Computed values

formula	space group	case	theory	remark	result
ZnBeSe₂	Pmc2₁	-	r²SCAN	-	highest longitudinal-optic (LO) polar mode frequency 547 cm^-1
Sc₃AlO₆	R3̄	-	HSE06	-	clamped-ion dielectric permittivity ε(∞) 3.74; refraction index 1.93; birefringence 0.014; R (below Eg) 0.101; high-frequency polarizability α∞ 12.5 Å³ per formula unit
Ta₅N₆	P6₃/mcm	-	r²SCAN	-	DOS(EF) (with SOC) 0.36 per eV per atom; spin-orbit-corrected cohesive energy E_coh 7.33 eV/atom
LiSrGaN₂	C2/m	at 300 K	r²SCAN	-	lattice thermal conductivity κL in the a direction 3.0 W/m-K; LTC along the b-axis 2.6 W/m-K; phonon thermal conductivity parallel to c 2.6 W/m-K
tantalum phosphide (TaP)	I4₁md	-	r²SCAN	-	enthalpy of formation -1.03 eV/atom
AgCuFe₂O₄	P6̄m2	at 600 K	r2SCAN+U	-	frequency at which the normalised accumulated lattice thermal conductivity reaches 50% 86 cm^-1; frequency at which the normalised accumulated lattice thermal conductivity reaches 90% 225 cm^-1
LaVN₃	P1	-	r²SCAN	-	main Raman peak position 952 cm^-1; percentage share of the strongest Raman line in the spectrum's area 14; scattering efficiency of the most intense Raman band 8200 ×10⁻⁹ per cm per sr; total Raman efficiency S_tot 58000 ×10⁻⁹ per cm per sr; mean ε∞ 10.38
Ba5Al5Pb	P-6m2	-	PBEsol+SOC	-	λ 0.40; partial λ of the lowest three phonon branches relative to λ_tot 17 %; Tc 0.17 K; Tc (anisotropic) 0.18 K; McMillan superconducting critical temperature 0.21 K; Allen–Dynes Tc 0.22 K
RbSc₅Te₈	C2/m	-	r2SCAN+SOC	The undoped crystal's own electrons and holes change the coefficient by 10 μV/K or more up to 10¹⁹ per cm³ at 600 K and up to 10¹⁹ at 900 K, and the second set's often at heavier doping and lower temperature too. Those values hang on the gap, and on giving electrons and holes the same relaxation time. r2SCAN usually makes a gap too narrow. HSE06 gives these bands a gap of 0.71 eV	intrinsic σ/τ along the most conductive axis at 300 K 0.0032 ×10¹⁸ per Ω m s; intrinsic σ/τ along the most conductive axis at 600 K 0.29 ×10¹⁸ per Ω m s; intrinsic σ/τ along the most conductive axis at 900 K 1.6 ×10¹⁸ per Ω m s; undoped σ/τ along the second-best conducting axis at 300 K 0.0018 ×10¹⁸ per Ω m s; undoped σ/τ along the second-best conducting axis at 600 K 0.18 ×10¹⁸ per Ω m s; undoped σ/τ along the second-best conducting axis at 900 K 0.99 ×10¹⁸ per Ω m s
Rb₂AgNbS₄	Fddd	at 300 K	r2SCAN+rVV10	-	lattice thermal conductivity along the a axis within a single 100 nm grain 0.61 W/m-K; intragrain lattice thermal conductivity along b for a grain size of 100 nm 0.31 W/m-K; κL along c in a single 100 nm grain 0.31 W/m-K
SrAu₂O₄	I4₁/a	-	r²SCAN	-	main Raman peak position 492 cm^-1; percentage share of the strongest Raman line in the spectrum's area 68; scattering efficiency of the most intense Raman band 1100 ×10⁻⁹ per cm per sr; total Raman efficiency S_tot 1700 ×10⁻⁹ per cm per sr; mean ε∞ 5.84
CoMoTeO₆	P2₁2₁2	at 300 K	r2SCAN+U+rVV10	-	median mean free path Λ of thermal energy carriers 12 nm; median phonon group velocity (heat-carrying modes) 2.2 km/s; median phonon lifetime (heat-carrying modes) 5.0 ps
ordered Hg₀.₂₅Zn₀.₇₅S	P4̄3m	electrons	r2SCAN+SOC	-	S (300 K, doping 1e+18 cm⁻³) -264 μV K⁻¹; S (300 K, doping 1e+19 cm⁻³) -101 μV K⁻¹; S (300 K, doping 1e+20 cm⁻³) -27 μV K⁻¹
SrCaNF	R3m	-	r²SCAN	signs depend on the cell's orientation	Pockels coefficient r51 -3.42 pm/V; Pockels coefficient r22 3.41 pm/V; Pockels coefficient r13 -3.15 pm/V; Pockels coefficient r33 0.75 pm/V
KBiW2O8	C2/c	at 300 K	r²SCAN	-	phonon frequency below which 50% of the heat is carried for a grain size of 100 nm 71 cm^-1; phonon frequency below which 90% of the heat is carried for a grain size of 100 nm 438 cm^-1
Y₃ONS₂	C2/m	-	r²SCAN	-	enthalpy of formation -2.69 eV/atom
rubidium hexatitanate (Rb₂Ti₆O₁₃)	C2/m	-	r²SCAN	-	mean phonon frequency ⟨ω⟩ for Rb atoms 98 cm^-1; mean phonon frequency ⟨ω⟩ for Ti atoms 315 cm^-1; mean phonon frequency ⟨ω⟩ for O atoms 430 cm^-1
Ca(AsF6)2	P-4m2	-	r2SCAN and r2SCAN+rVV10	has imaginary modes	clamped-ion dielectric permittivity ε(∞) 1.93; refraction index 1.39; birefringence 0.003; R (below Eg) 0.027; high-frequency polarizability α∞ 11.8 Å³ per formula unit; highest longitudinal-optic (LO) polar mode frequency 793 cm^-1
HgBeS₂	Cm	-	r²SCAN	signs depend on the cell's orientation	piezoelectric coefficient d31 -0.3 pC/N; piezoelectric coefficient d32 -1.7 pC/N; piezoelectric coefficient d33 1.4 pC/N; piezoelectric coefficient d35 -7.7 pC/N
MgGa2SiAs4	I-42m	holes	HSE06+SOC	-	S (600 K, doping 1e+18 cm⁻³) 577 μV K⁻¹; S (600 K, doping 1e+19 cm⁻³) 382 μV K⁻¹; S (600 K, doping 1e+20 cm⁻³) 208 μV K⁻¹; S (600 K, doping 1e+21 cm⁻³) 88 μV K⁻¹
ZrTa(PO₄)₃	R3c	-	r²SCAN	-	mean phonon frequency ⟨ω⟩ for Zr atoms 242 cm^-1; mean phonon frequency ⟨ω⟩ for Ta atoms 187 cm^-1; mean phonon frequency ⟨ω⟩ for P atoms 659 cm^-1; mean phonon frequency ⟨ω⟩ for O atoms 509 cm^-1
KTbP₄O₁₂	P2₁	-	r²SCAN	-	main Raman peak position 1183 cm^-1; percentage share of the strongest Raman line in the spectrum's area 22; scattering efficiency of the most intense Raman band 40 ×10⁻⁹ per cm per sr; total Raman efficiency S_tot 190 ×10⁻⁹ per cm per sr; mean ε∞ 2.59
Cu₂SiS₃	Imm2	-	r²SCAN	-	mean ε∞ 8.37
Na₂ZrSe₃	C2/m	at 300 K	r²SCAN	-	lattice thermal conductivity along the a axis within a single 100 nm grain 1.4 W/m-K; intragrain lattice thermal conductivity along b for a grain size of 100 nm 1.2 W/m-K; κL along c in a single 100 nm grain 0.86 W/m-K